Calculated properties

K$_2$Nb$_4$O$_{11}$ (P1, no. 1)
functional: r²SCAN
net spin moment: 0.0 μB per atom

Co$_3$Fe$_8$O$_{14}$(OH)$_2$ (Cm, no. 8)
functional: r²SCAN+U
bulk elastic modulus: 149 GPa

S (Pnnm), (112) surface
functional: r²SCAN+D4
surface energy σ: 0.1 J/m^2

Cs2Ba3Bi4 (Pnma)
functional: r²SCAN+rVV10
average volume per atom: 45 Å^3/atom

Sr$_3$ZnCoO$_6$ (R$\bar{3}$c, no. 167)
functional: r²SCAN+U
remark: the magnetic order is undecided
largest site-resolved magnetic moment: 1.01 μ_B
J$_s$: 0.00 T
energy change from FM to the most stable non-FM ordering: 0.0 meV per magnetic atom

Zn$_3$Sb$_2$P$_4$ (P2$_1$, no. 4)
functional: r²SCAN+rVV10
remark: without spin-orbit coupling
calculated energy band gap: 0.1 eV

Au$_4$PCl (P3, no. 143)
functional: r²SCAN+rVV10
average volume per atom: 21 Å^3/atom

BaBiCuF7 (P-1)
functional: r²SCAN
remark: the magnetic order is undecided
largest site-resolved magnetic moment: 0.76 μ_B
J$_s$: 0.00 T
energy change from FM to the most stable non-FM ordering: -1 meV per magnetic atom

LaFe4Al8 (P1)
functional: r²SCAN
average volume per atom: 15 Å^3/atom

InMoN$_2$ (P$\bar{3}$m1, no. 164)
functional: r²SCAN
net spin moment: 0.0 μB per atom

tetragonal scheelite BiVO4 (I41/a)
functional: r²SCAN
net spin moment: 0.0 μB per atom

NiFeHfO$_5$ (Cmc2$_1$, no. 36)
functional: r²SCAN+U
net spin moment: 0.0 μB per atom

Cu$_3$FeGa$_2$Rh$_2$O$_9$ (P$\bar{6}$m2, no. 187)
functional: r²SCAN+U
theoretical density: 6.36 g/cm3
E$_{compound}$ − E$_{competing}$ phases: 46 meV per atom

CaNiN (P4$_2$/mmc, no. 131)
functional: PBEsol
bulk elastic modulus: 118 GPa

Tm4ScOsTe4 (Cm)
functional: r²SCAN+rVV10
remark: 4f moments left out
net spin moment: 0.1 μB per atom

BiMg$_2$Se$_3$F (P$\bar{1}$, no. 2)
functional: r²SCAN+rVV10
average volume per atom: 22 Å^3/atom

AlSnAsO$_4$ (Pmc2$_1$, no. 26)
functional: r²SCAN+rVV10
average volume per atom: 13 Å^3/atom

Cu$_2$TaO$_3$ (P2/c, no. 13)
functional: r²SCAN
theoretical density: 7.40 g/cm3
cohesion energy: 5.86 eV atom⁻¹
DOS at E$_F$: 0.082 per eV per atom

MnBr2 (P-3m1)
functional: r²SCAN+U+rVV10
net spin moment: 1.3 μB per atom

V$_3$O$_4$ (I4$_1$md, no. 109), element: V
functional: PBEsol+U+V
average Hubbard interaction ⟨U⟩ by the linear-response (LR) method: 6.21 eV
average intersite interaction V with the ligands from linear-response theory: 1.17 eV
d character of the VBM (PBEsol+U+V): 85 %

La$_3$Mg$_4$Sb$_5$O$_{21}$(010) surface (P1, no. 1)
functional: r²SCAN
surface energy σ: 1.3 J/m^2

AlB$_8$ (Pm, no. 6)
functional: r²SCAN
average volume per atom: 8 Å^3/atom

ZrTi$_2$Si (P4/mmm, no. 123)
functional: r²SCAN
remark: the magnetic order is undecided
net spin moment: 0.1 μB per atom

PbZr$_2$O$_2$(103) surface (I4/mmm, no. 139)
functional: PBEsol
surface energy σ: 1.0 J/m^2

La2NiO5 (Cm)
functional: r²SCAN+U
calculated energy band gap: 0.0 eV

CrF$_3$(11$\bar{2}$0) surface (R$\bar{3}$c, no. 167)
functional: r²SCAN+U
surface energy σ: 1.2 J/m^2

KV$_2$O$_5$ (P4/n, no. 85)
functional: r²SCAN+U
net spin moment: 0.0 μB per atom

PtSnS$_3$ (R3m, no. 160)
functional: rev-vdW-DF2
net spin moment: 0.0 μB per atom

Al (Fd-3m)
functional: r²SCAN
theoretical density: 1.64 g/cm3
cohesion energy: 2.78 eV atom⁻¹
DOS at E$_F$: 0.747 per eV per atom
expt.: Al (Fm-3m): density = 2.7 g/cm³ (cast), cohesive energy = 78 kcal/mol (298 K)

YTi$_{15}$O$_{24}$ (R$\bar{3}$, no. 148), double counting: following, bands: pbesol, kelvin: 600
functional: PBEsol+DMFT at 600 K, paramagnetic
E$_g$ (DMFT, paramagnetic): 0.3 eV
largest persistent on-site moment along one axis in the paramagnetic DMFT solution: 0.95 μ_B
maximum DMFT instantaneous local moment √⟨m_z²⟩: 1.33 μ_B

HfNbSi$_2$ (P4/mbm, no. 127)
functional: r²SCAN
average volume per atom: 16 Å^3/atom

FeNi$_7$ (P$\bar{6}$m2, no. 187)
functional: r²SCAN
theoretical density: 9.06 g/cm3
E$_{compound}$ − E$_{competing}$ phases: 45 meV per atom
cohesion energy: 4.68 eV atom⁻¹
DOS at E$_F$: 1.33 per eV per atom